Formula	Case	Functional	Remark	ΔΔE_ads vs. clean surface (positive = weaker binding) [eV]
CH3C(O)CHC(CH2)O(ads) on Si-precovered Ru(0001) with an Si areal density of 15.7 × 10^14 cm⁻²	supercell area of 1.59 nm²	rev-vdW-DF2	this method missed its lab check on clean surfaces; the search may have missed a lower arrangement of the layer; the clean surface's cell may differ in width	-0.38